Calculated properties

[r2SCAN+rVV10] Cs2SnWN4 in Imm2, (110) surface: IP = 4.2 eV
[r2SCAN+U+rVV10] CuReO₄ in Cmcm, #63, (010) face: IP = 6.2 eV